| Formula | Symmetry | Method | Density of states N(E) averaged over approximately EF ± 0.4 eV [states/eV per atom] |
|---|---|---|---|
| PdIrGe | #6 | revTPSS | 0.588 |